DFT results

disordered RuO2 layer on Ru(0001), with 3.8 OH per nm² (a model of ruthenium's native oxide), reaction O-H* + Ti(NMe2)4 → O-Ti(NMe2)3* + HNMe2 (Ti(NMe2)4 = tetrakis(dimethylamido)titanium), 1.57 nm² cell by rev-vdW-DF2//r2SCAN+rVV10 (remark: r2SCAN+rVV10 missed its lab check on barriers; a structure isn't fully relaxed; includes a change of the surface's moments; includes a rearrangement of the surface; its electronic state is in doubt; one patch of a glass that a learned potential made) -> activation barrier relative to the adsorbed state 0.45 eV
clean (100) surface of TiN, reaction Y(MeCp)3 → C18H20Y* + H* (by C-H scission, with the H going to the surface's N; Y(MeCp)3 = tris(methylcyclopentadienyl)yttrium), 1.16 nm² cell by r2SCAN+rVV10 (remark: this method missed its lab check on barriers) -> activation barrier relative to the adsorbed state 1.10 eV, apparent activation energy relative to the separated reactants -0.03 eV
OCH3-functionalized α-cristobalite SiO2(101) (4.9 groups nm⁻²), reaction OMe* + RuO4 → RuO4(OMe)* (bound by one of its O in the place of that OMe), 1.63 nm² cell by rev-vdW-DF2//r2SCAN+rVV10 (remark: r2SCAN+rVV10 missed its lab check on barriers) -> activation barrier relative to the adsorbed state 1.24 eV, apparent activation energy relative to the separated reactants 0.89 eV
amorphous HfO2 with 6.7 OH per nm², reaction O-H* + MoCl5 → O-MoCl4* + HCl at a full inhibitor layer of acetylacetone (enol) (bound by Hacac + OH* → C5H7O2* + H2O; 3.3 per nm²), 1.19 nm² cell by optB88-vdW//r2SCAN+rVV10 (remark: not checked against measurements; an electron may have moved between the precursor and the surface; from a constrained structure, not a true saddle; one patch of a glass that a learned potential made; the adsorbed precursor is ionized, so this holds only at about one per cell) -> activation barrier relative to the adsorbed state 1.18 eV
β-Si3N4(0001) with 6.0 OH and 6.0 NH per nm², carrying the product of Ru(chd)(CO)3 → Ru(chd)(CO)2* + CO, reaction Ru(chd)(CO)2* + H2 → Ru(chd)(CO)2(H2) (which leaves the surface), 1.50 nm² cell by rev-vdW-DF2//r2SCAN+rVV10 (remark: not checked against measurements; the reference surface relaxed to a lower form; the slab has a lower form) -> activation barrier relative to the adsorbed state 0.42 eV, apparent activation energy relative to the separated reactants 0.35 eV, ΔE, separated reactants → adsorbed products -0.20 eV, reaction energy between isolated reactants and isolated products 0.25 eV, ΔE_des (gaseous product) 0.45 eV
0.50 ML O/W(110) in the (2×1) phase (3-fold hollow sites), reaction Ru(tmm)(CO)3 → Ru(CO)3* + tmm* (Ru(tmm)(CO)3 = tricarbonyl(trimethylenemethane)ruthenium), 1.13 nm² cell by r2SCAN+rVV10 (remark: this method missed its lab check on barriers; a bond of the adsorbed molecule is much longer than in the gas; a lower, reacted state exists; a structure isn't fully relaxed; the saddle covers only part of the step; the saddle may be that of another motion) -> activation barrier relative to the adsorbed state 1.17 eV
OH/H-terminated Si0.5Ge0.5(100) (Si-OH and Ge-H on every dimer, alternating from side to side along the row), reaction Mo(CO)6 → Mo(CO)5* + CO, 1.22 nm² cell by HSE06-D3(BJ)//r2SCAN+rVV10 (remark: r2SCAN+rVV10 missed its lab check on barriers; one random arrangement of the alloy) -> activation barrier relative to the adsorbed state 1.31 eV, apparent activation energy relative to the separated reactants 0.62 eV
hydroxylated m-ZrO2(-111) surface (4.5 bridging OH/nm²), reaction [C4H10O3P]H* + Hf(NMe2)4 → [C4H10O3P]Hf(NMe2)3* + HNMe2 (Hf(NMe2)4 = tetrakis(dimethylamido)hafnium) at a full inhibitor layer of butylphosphonic acid (bound by BuPO3H2 + OH* → PC4H10O3* + H2O; 4.5 per nm²), less one molecule per cell,, 1.33 nm² cell by r2SCAN+rVV10 (remark: not checked against measurements; the reference layer relaxed to a lower form; the top may be a constrained point on the way into the layer) -> activation barrier relative to the adsorbed state 0.10 eV